First-principles data

Crystal	Symmetry	Functional	Remark	Density of states within about 0.2 eV of the Fermi energy [states/eV per atom]
VTaAl6	P4/mmm	DFT (PBEsol)	doubtful: the average over energy may be far from the value at the Fermi level itself, and can even change the other way	0.189